BiCd2CsKSb in P3m1, #156
functional: r2SCAN+rVV10
CIELAB lightness L*: 68
a* value: -1
CIELAB b*: -6
chroma (C*ab): 6

Ta2RhPt in P4/mmm
functional: DFT (r2SCAN)
CIELAB lightness L*: 82
a* value: -4
CIELAB b*: 3
chroma (C*ab): 5

CaRuSn2 in Cmcm, #63
functional: DFT (r2SCAN)
CIELAB lightness L*: 72
a* value: 2
CIELAB b*: 0.00
chroma (C*ab): 2

Al4Au3La2Ru in P-4m2, #115
functional: DFT (r2SCAN)
CIELAB lightness L*: 78
a* value: -1
CIELAB b*: 1
chroma (C*ab): 1

Ti2PdCuGa2 in P-6m2
functional: DFT (r2SCAN)
CIELAB lightness L*: 77
a* value: 2
CIELAB b*: 7
chroma (C*ab): 8

C2V3 in Cmcm, #63
functional: DFT (r2SCAN)
CIELAB lightness L*: 80
a* value: -1
CIELAB b*: 4
chroma (C*ab): 4

CaPdSb in P-6m2
functional: DFT (r2SCAN)
CIELAB lightness L*: 72
a* value: -10
CIELAB b*: -8
chroma (C*ab): 12

CaLaSn2 in Amm2, #38
functional: DFT (r2SCAN)
CIELAB lightness L*: 72
a* value: 3
CIELAB b*: -6
chroma (C*ab): 7

Ir3RhSi4Y2 in P-4m2, #115
functional: DFT (r2SCAN)
CIELAB lightness L*: 75
a* value: 2
CIELAB b*: 5
chroma (C*ab): 5

Au2Pd6Si in Amm2, #38
functional: DFT (r2SCAN)
CIELAB lightness L*: 81
a* value: 2
CIELAB b*: 3
chroma (C*ab): 3

NbNi2S3 in P21/m, #11
functional: r2SCAN+rVV10
CIELAB lightness L*: 68
a* value: -1
CIELAB b*: 0.00
chroma (C*ab): 1

AuLaPdY in F-43m, #216
functional: DFT (r2SCAN)
CIELAB lightness L*: 69
a* value: 0.00
CIELAB b*: -7
chroma (C*ab): 7

PdZr3 in Cmcm, #63
functional: DFT (r2SCAN)
CIELAB lightness L*: 82
a* value: 1
CIELAB b*: 0.00
chroma (C*ab): 1

La4ZnGeO in Cmcm
functional: DFT (r2SCAN)
CIELAB lightness L*: 75
a* value: 4
CIELAB b*: 4
chroma (C*ab): 6

AgNi2PdSc4 in R-3m, #166
functional: DFT (r2SCAN)
CIELAB lightness L*: 71
a* value: -1
CIELAB b*: 8
chroma (C*ab): 8

AlGa2Ti2 in P4/m, #83
functional: DFT (r2SCAN)
CIELAB lightness L*: 76
a* value: 1
CIELAB b*: 2
chroma (C*ab): 3

CoPd2 in I4/mmm, #139
functional: DFT (r2SCAN)
CIELAB lightness L*: 85
a* value: 0.00
CIELAB b*: 3
chroma (C*ab): 3

Rh7Pt5 in C2/m
functional: DFT (r2SCAN)
CIELAB lightness L*: 92
a* value: 0.00
CIELAB b*: 3
chroma (C*ab): 3

GePd2Sb in Pmc21, #26
functional: DFT (r2SCAN)
CIELAB lightness L*: 80
a* value: 1
CIELAB b*: 1
chroma (C*ab): 2

YRuPtGe2 in I-4m2
functional: DFT (r2SCAN)
CIELAB lightness L*: 73
a* value: 6
CIELAB b*: 6
chroma (C*ab): 9

theta-Al2Cu
functional: DFT (r2SCAN)
CIELAB lightness L*: 88
a* value: -2
CIELAB b*: -3
chroma (C*ab): 4

colusite Cu13Ge3MoS16
functional: DFT (r2SCAN)
CIELAB lightness L*: 65
a* value: -4
CIELAB b*: 11
chroma (C*ab): 12

Cu6Ga2Zn in C2/m, #12
functional: DFT (r2SCAN)
CIELAB lightness L*: 86
a* value: 1
CIELAB b*: 9
chroma (C*ab): 9

GeLa6S3Sb2 in C2/m, #12
functional: r2SCAN+rVV10
CIELAB lightness L*: 62
a* value: -1
CIELAB b*: -3
chroma (C*ab): 3